DFT results

AgSn2(PO4)3 (R-3, #148) by r2SCAN with spin–orbit coupling → VB spin splitting 0.00 meV, VB spin-splitting coefficient α 0.00 eV Å, spin splitting ΔCB 0.00 meV, SOC-induced spin-splitting parameter α (conduction band) 0.00 eV Å